DFT results

Calculations on CdP2O6 (space group P-31m, trigonal) with GGA-PBEsol yield an elastic constant C33 of 220.7 GPa, an elastic constant C44 of 51.59 GPa, an isotropic Poisson ratio (VRH) of 0.286, a polycrystalline P-wave velocity of 7.655 km/s, a polycrystalline transverse sound velocity of 4.193 km/s and a θD^el of 651.2 K.
With GGA-PBEsol, we obtain for CdZn2S3 (space group I-4m2) an elastic constant C33 of 96.60 GPa, an elastic constant C44 of 36.60 GPa, an isotropic Poisson ratio (VRH) of 0.334, a polycrystalline P-wave velocity of 4.908 km/s, a polycrystalline transverse sound velocity of 2.450 km/s and a θD^el of 296.6 K.
With GGA-PBEsol, we obtain for In2AlAs3 (space group I-4m2, tetragonal) an elastic constant C33 of 85.72 GPa, an elastic constant C44 of 39.65 GPa, an isotropic Poisson ratio (VRH) of 0.287, an estimated Vickers hardness (empirical correlation) of 4.571 GPa, a polycrystalline P-wave velocity of 4.472 km/s and a polycrystalline transverse sound velocity of 2.445 km/s.
With WC, we obtain for MgZn2Se3 (space group I-4m2) an elastic constant C33 of 73.45 GPa, an elastic constant C44 of 25.05 GPa, an isotropic Poisson ratio (VRH) of 0.344, a polycrystalline P-wave velocity of 4.272 km/s, a polycrystalline transverse sound velocity of 2.081 km/s and a θD^el of 240.8 K.
With r²SCAN, we obtain for NbRe2 (space group P-3m1, trigonal) an elastic constant C33 of 475.6 GPa, an elastic constant C44 of 149.9 GPa, an isotropically averaged Drude plasma energy of 8.333 eV, an ab-plane unscreened plasma frequency of 8.383 eV, a c-axis Drude plasma frequency of 8.233 eV and a ρ × λ (directional average) of 5.700 10⁻¹⁶ Ω m².
With GGA-PBEsol, we obtain for α-alane (AlH3) (at 3 GPa) an elastic constant C33 of 142.5 GPa, an elastic constant C44 of 65.26 GPa, an isotropic Poisson ratio (VRH) of 0.117, a polycrystalline P-wave velocity of 8.652 km/s, a polycrystalline transverse sound velocity of 5.701 km/s and a θD^el of 950.3 K.
With GGA-PBEsol, we obtain for TaNbMoP3 (space group P-6, hexagonal) an elastic constant C33 of 436.7 GPa, an elastic constant C44 of 202.0 GPa, an isotropically averaged Drude plasma energy of 3.885 eV, an ab-plane unscreened plasma frequency of 3.753 eV, a c-axis Drude plasma frequency of 4.136 eV and a ρ × λ (directional average) of 15.06 10⁻¹⁶ Ω m².
With GGA-PBEsol, we obtain for Y2AlN3 (space group P-3m1, trigonal) an elastic constant C33 of 378.2 GPa, an elastic constant C44 of 109.2 GPa, an isotropic Poisson ratio (VRH) of 0.279, a polycrystalline P-wave velocity of 7.541 km/s, a polycrystalline transverse sound velocity of 4.177 km/s and a θD^el of 600.1 K.